Calculated properties

[transition-state theory on RPBE with PBEsol's prefactor] a single Cr adatom at a B step (with a triangular microfacet) of Pd(111) (remark: the same calculation in r2SCAN+rVV10 missed its lab check on barriers; the adatom is metastable, as it's lower once it enters or rearranges the surface; the slab's magnetism may be an artefact; the prefactor is assumed, and may be tenfold off; only a scale, as the barrier is under 3 kT): push-out rate per path for descending the step at 400 °C = 2e+11 s⁻¹
[PBEsol ΔSCF on r2SCAN+rVV10 geometries] uncovered (0001) face of cobalt, surface Co atom (bonded to H and 9 Co; level with the adsorbate-free surface's top heavy atom; one of 2 alike) beside the adsorbed product of the step OMe* → H2C=O* + H* (earlier: OMe is adsorbed alone), surface coverage 1.19 nm⁻² (remark: the product may have lower forms; about the mean of a spin-split line): Co 2p3/2 binding energy shift relative to the substrate peak = -0.20 eV
[PBEsol on rescaled r2SCAN geometries] Ru (No. 194), O-S pair (interstitial O and S on Ru's site), 96-site supercell, pair separation 4.13 Å, 1 common host neighbor, O coordinated by 4 Ru (remark: not checked against measurements; the interaction reaches far, so further shells and periodic images may matter): E_bind (> 0 attractive, < 0 repulsive) = 0.777 eV
[ωB97M-V//ωB97X-D3(BJ)] gaseous Co(CO)2(NO)(NCMe), name: (acetonitrile)dicarbonyl(nitrosyl)cobalt (remark: spin-contaminated): E(cation, optimized) − E(cation, neutral geometry) = -0.51 eV
[LAK on r2SCAN geometries] non-crystalline In-Ga oxide of metal composition In:Ga = 2:1, O atom (bonded to 3 In and 1 Ga; 2.39 Å from the defect) at an O vacancy (charge +2; the missing O was bonded to 2 In and 1 Ga; nearest metals Ga at 1.9 Å, In at 2.5 Å, In at 2.8 Å, In at 3.2 Å and In at 3.6 Å) (remark: such values missed their lab check; a learned potential made the glass; includes a lasting rearrangement of the glass): C_Q(¹⁷O) = -3.20 MHz
[LAK on r2SCAN geometries] non-crystalline Ga-Zn oxide of metal composition Ga:Zn = 2:1, O atom (bonded to 3 Ga and 1 Zn at 1.85 to 2.40 Å), quenched sample no. 3, free of defects (remark: such values missed their lab check; a learned potential made the glass): C_Q(¹⁷O) = 3.48 MHz
[HISS] CdTe, palladium-on-cadmium substitution (Pd_Cd), total magnetic moment 3 μB for q = +1 and 2 μB for q = 0 (remark: this method missed its lab check): (+1/0) defect level above the top of the valence band = 0.14 eV, (+1/0) defect level below the bottom of the conduction band = 1.71 eV
[LC-ωPBE-D3(BJ)/SMD//B3LYP-D4] water-induced Si–Ge bond scission in aqueous SiH2(GeH3)-GeH3 (a molecular model of SiGe), 1 further explicit water, in pure water, an alternative to the lowest path found, direct path with no adduct (remark: this method missed its lab check; ωB97M-V's barriers for Ge and SiGe are far above those from measured etch rates): ΔG‡ at 25 °C (maximum rise in G from the reactants or any prior minimum) = 164.9 kJ/mol
[LAK on r2SCAN geometries] amorphous In-Ga-Zn-O (In:Ga:Zn = 5:1:6), In atom (bonded to 4 O; to 5 O without the defect; 3.27 Å from the defect) at an O vacancy holding one H (charge +1; as H on metal; the missing O was bonded to 3 In; nearest metals In at 2.1 Å, In at 2.3 Å, In at 2.5 Å, Zn at 3.4 Å and In at 3.5 Å) (remark: such values missed their lab check, which had only other elements; a learned potential made the glass): ¹¹⁵In nuclear quadrupole coupling constant (C_Q) = -381 MHz
[r2SCAN on r2SCAN+rVV10 geometries] amorphous SiO2 with 4.1 OH groups/nm², surface O atom (bonded to Si, and to Al of the adsorbate; 0.7 Å below the adsorbate-free surface's top heavy atom; one of 2 alike) beside the adsorbed product of the step O-H* + (O)2AlMe* → (O)3Al* + CH4 (earlier: AlMe3 monomer binds at O-H and loses Me as CH4, then the grafted group loses Me as CH4 to another O-H), surface coverage 0.69 nm⁻² (remark: one small patch, and a learned potential made the glass; the surface is metastable, as it has a lower form; the product may have lower forms): ground-state QTAIM charge of O = -1.61 e, QTAIM charge of O in the presence of the core hole, including the hole's charge = -0.88 e, highest minus lowest initial-state O 1s core-level shift (CLS) among like atoms = 0.14 eV
[G0W0@ωB97X-D3(BJ)//ωB97X-D3(BJ)] gaseous ZrCl3(dmae), name: trichloro(2-dimethylaminoethoxo)zirconium (remark: not checked against measurements): EB of occupied level 13 (numbered from the HOMO, degenerate levels grouped) = 15.5 eV, EB of occupied level 14 (numbered from the HOMO, degenerate levels grouped) = 16.2 eV, EB of occupied level 15 (numbered from the HOMO, degenerate levels grouped) = 16.8 eV, EB of occupied level 16 (numbered from the HOMO, degenerate levels grouped) = 17.6 eV, EB of occupied level 17 (numbered from the HOMO, degenerate levels grouped) = 20.2 eV, EB of occupied level 18 (numbered from the HOMO, degenerate levels grouped) = 22.0 eV
[LAK on r2SCAN geometries] non-crystalline In-Zn oxide of metal composition In:Zn = 2:1, In atom (bonded to 5 O; 2.98 Å from the defect) at interstitial H (charge -1; as H on metal; nearest metals In at 1.9 Å, In at 2.0 Å, In at 2.2 Å, In at 3.0 Å and Zn at 3.3 Å) (remark: such values missed their lab check, which had only other elements; a learned potential made the glass; usually not the lowest form at this charge; includes a lasting rearrangement of the glass): ¹¹⁵In nuclear quadrupole coupling constant (C_Q) = 318 MHz
[r2SCAN+rVV10] SiMe3(NMe2) adsorbed on amorphous Ta2O5 with 4.7 OH per nm², molecularly adsorbed at 0.79 per nm² (remark: one small patch, and a learned potential made the glass; the surface is metastable, as it has a lower form; at best metastable, as a reacted form is lower in r2SCAN+rVV10): shortest N_ads–Ta_surf bond distance = 2.60 Å, largest adsorption-induced change in Si-N bond length = 0.078 Å, largest adsorption-induced change in C-N bond length = 0.038 Å
[r2SCAN-D4/SMD//B3LYP-D4] aqueous cleavage of the Si-Si bond of SiH(OH)-SiH2 in the ring SiH(OH)(SiH2)5 (a cluster model of amorphous silicon) by HF, associative pathway, 3 additional explicit waters, etchant concentration 1 mol/L (remark: this method missed its lab check): ΔG‡ at 25 °C (maximum rise in G from the reactants or any prior minimum) = 78.6 kJ/mol, lg(k/s⁻¹) per bond from Eyring theory at 25 °C and c(etchant) = 1 mol/L = -1.0
[ωB97M-V/SMD//B3LYP-D4] Si–H bond-breaking reaction of silicon with HF in aqueous media (cluster model: SiH(SiH3)2–H), associative pathway, 2 additional explicit waters, etchant concentration 1 mol/L (remark: this method missed its lab check; the change with temperature is unreliable): ΔG‡ at 80 °C (maximum rise in G from the reactants or any prior minimum) = 124.1 kJ/mol, lg(k/s⁻¹) per bond from Eyring theory at 80 °C and c(etchant) = 1 mol/L = -5.5
[RPBE] 2H-WSe2, nitrogen–vacancy complex (N_Se–V_Se), 2H, expt. lattice, q = +1, defect point group C_3v: average distance between the defect N atom and 3 neighboring W atoms = 1.957 Å